Crystal; Symmetry; System; experimental value; Method; Energy of formation [eV/atom]
monoclinic Li2IrTeSe5; P21/m; -; -; r2SCAN meta-GGA; -0.61
orthorhombic Zn3GaN3; Pmn21; -; -; r2SCAN meta-GGA; -0.16
trigonal MnAl3PS4; P3m1; -; -; r2SCAN+rVV10; -1.02
orthorhombic ScCrF5; Imma; -; -; r2SCAN+U; -3.54
monoclinic NiTiSiO5; P21/m; -; -; r2SCAN+U; -2.70
monoclinic Zn2HfGeO6; P21/c; -; -; r2SCAN meta-GGA; -2.31
triclinic MnHf2TaN5; P1; -; -; r2SCAN meta-GGA; -1.44
triclinic AuInMoS4; P1; -; -; r2SCAN+rVV10; -0.65
tetragonal FeGeS2; P-4; -; -; r2SCAN+rVV10; -0.38
Ta3Bi5; P4/mmm; -; -; r2SCAN+rVV10; 0.34
hexagonal CoZnB; P6/mmm; -; -; r2SCAN meta-GGA; 0.13
tetragonal ZrFeAl4; P4/mmm; spin polarization neglected; -; r2SCAN meta-GGA; -0.39
orthorhombic lithium gallium ditelluride (LiGaTe2); Pna21; -; -; HSE06 hybrid DFT; -0.75
monoclinic BiInTe3; P21/m; -; -; r2SCAN+rVV10; -0.23
orthorhombic Co5Ge; Cmmm; -; -; r2SCAN meta-GGA; 0.03
Ta4Si3; Fmmm; -; -; r2SCAN meta-GGA; -0.42
triclinic CuPt2ScO6; P-1; -; -; r2SCAN meta-GGA; -1.43
tetragonal InSi2Sb; I4/mmm; -; -; r2SCAN+rVV10; 0.24
orthorhombic Y2Pt2Te5; Pna21; spin polarization neglected; -; r2SCAN+rVV10; -0.95
monoclinic Ge2Si3Se5; C2; -; -; r2SCAN+rVV10; -0.31
orthorhombic Ru5PdGa6; Immm; -; -; r2SCAN meta-GGA; -0.41
monoclinic CaVHSiO4; C2/c; -; -; r2SCAN+U; -2.65
NiCoO3; R3; -; -; HSE06 hybrid DFT; -1.13
ferroelectric lithium metatantalate; -; -; formation enthalpy -1419.2 kJ/mol (hexagonal, 298 K); r2SCAN meta-GGA; -2.95